First-principles data

## monoclinic Ni8OSe15 in Cm, transition: Curie
r²SCAN fit to orders results
Curie-Weiss temperature by the fit to orders: -734 K